α-aluminium oxide (R3̄c, #167), calcium-zinc pair (Ca_Al–Zn_Al), most stable configuration of each charge state by r²SCAN (remark: not checked against measurements) => Ω_rel at q = 0 18.2 Å^3, slope of the defect formation energy versus biaxial strain in the (001) plane (tensile positive) for charge state 0 -482 meV/%, strain sensitivity of the defect formation energy under [100] uniaxial tensile stress, signed minimum over orientations (q = 0) -248 meV/%, maximum ∂E_form/∂ε over orientations, uniaxial tension along [100] with lateral relaxation, charge state 0 -122 meV/%
bare Mo(110), Cl atom (bonded to 3 Mo of the surface; one of 3 alike) of reacted NbCl5 (split into Cl2Nb (on Mo) and 3 × Cl (on Mo)), coverage 0.89 per nm² by RPBE ΔSCF on r2SCAN+rVV10 geometries (remark: its lab check passed, but had no case like this; other products may be lower) => E_B(Cl 2p3/2) (E_F = 0, calibrated to one experimental line) 199.42 eV
bare Cu(111), Si atom (bonded to 2 F, and to 3 Cu of the surface) of intact adsorbed SiF2, coverage 1.14 per nm² by RPBE ΔSCF on r2SCAN+rVV10 geometries (remark: its lab check passed, but had no case like this) => E_B(Si 2p3/2) (E_F = 0, calibrated to one experimental line) 100.87 eV
Ir(111) with one fcc-bound O atom per four top-layer Ir atoms (2×2 periodicity), O atom (bonded to W) of intact adsorbed WOCl4, coverage 0.98 × 10¹⁴ cm⁻² by RPBE ΔSCF on r2SCAN+rVV10 geometries (remark: not checked against measurements; partly dissociated, with a bond stretched by over 18%; at best metastable, as a reacted form is lower; a bond of the surface opens) => ΔBE(O 1s) vs. O bonded to W in WOCl₄(g) (adsorbate-free surface work function Φ added) -3.34 eV